Task: estimate the PBEsol result for a neutral As-on-Al antisite (AsAl) (next to 2 As and 2 P) in InAl3P2As2 [P-4m2, tetragonal] (32 atoms per supercell).
Answer: calculated highest occupied to lowest unoccupied eigenvalue gap 0.000 eV

Task: estimate the PBEsol+D3(BJ) result for beta-CuGaO2.
Answer: calculated highest occupied to lowest unoccupied eigenvalue gap 0.148 eV

Q: What does HSE06 give for a neutral Si vacancy (site 5 of 8) in GeSi11 [Fmm2] (36-atom cell) (remark: doubtful: the moment doesn't fit the electron count, so bands are partly filled on this k-mesh)?
A: The calculated highest occupied to lowest unoccupied eigenvalue gap is 0.000 eV, the net spin magnetisation per cell is 1 μ_B and the max. atomic spin moment ms is 0.186 μ_B.

Q: What does HSE06 give for Pb substituting for In in YCu4In [F-43m] (1 in 8)?
A: The calculated highest occupied to lowest unoccupied eigenvalue gap is 0.000 eV.

Task: estimate the HSE06 result for Fe3Sn7 [Im-3m, cubic].
Answer: calculated highest occupied to lowest unoccupied eigenvalue gap 0.112 eV

Q: What does HISS give for substitutional Sr on the Ti site (SrTi) in rutile TiO2 (1-in-16 replacement)?
A: The calculated highest occupied to lowest unoccupied eigenvalue gap is 0.669 eV and the max. atomic spin moment ms is 0.809 μ_B.

Task: estimate the LDA result for PbSnSeTe [R-3m, rhombohedral].
Answer: calculated highest occupied to lowest unoccupied eigenvalue gap 0.160 eV

Task: estimate the HSE06 result for substitutional P on the Te site (PTe) (next to 1 Cd and 3 Zn) in MgCd2ZnTe4 [R3m, rhombohedral] (1-in-16 replacement).
Answer: calculated highest occupied to lowest unoccupied eigenvalue gap 0.000 eV

Q: What does HSE06 give for Cr substituting for Mn in Na2MnTeO6 [R3] (1 in 4)?
A: The calculated highest occupied to lowest unoccupied eigenvalue gap is 2.563 eV, the net spin magnetisation per cell is 11 μ_B and the max. atomic spin moment ms is 2.967 μ_B.

Task: estimate the LDA result for substitutional Bi on the S site (BiS) (site 1 of 5) in TiSn3S5Se3 [Pm, monoclinic] (doped with 20% bismuth).
Answer: calculated highest occupied to lowest unoccupied eigenvalue gap 0.000 eV

Q: What does r²SCAN+D3(BJ) give for ordered HgS0.4Te0.6 [F222, orthorhombic]?
A: The calculated highest occupied to lowest unoccupied eigenvalue gap is 0.000 eV.

Task: estimate the HSE06 result for substitutional O on the As site (OAs) (site 3 of 3) in InGa5PAs5 [P2, monoclinic] (1-in-10 replacement).
Answer: calculated highest occupied to lowest unoccupied eigenvalue gap 0.000 eV

Task: estimate the HSE06 result for Au substituting for Al in Ti4AlN3 [P63/mmc] (16.7% Au).
Answer: calculated highest occupied to lowest unoccupied eigenvalue gap 0.000 eV

Q: What does HSE06 give for O substituting for S in AgCd2TlS4 [I-42m] (1 in 16)?
A: The calculated highest occupied to lowest unoccupied eigenvalue gap is 1.044 eV.

Task: estimate the r2SCAN result for Pb substituting for Cu (site 2 of 2) in Cu2SnS3 [Cc] (1 in 12).
Answer: calculated highest occupied to lowest unoccupied eigenvalue gap 0.000 eV

Task: estimate the LDA result for a neutral H interstitial defect (H_i) in Cs2TiP2 [Ibam, orthorhombic] (30 atoms per supercell).
Answer: calculated highest occupied to lowest unoccupied eigenvalue gap 0.111 eV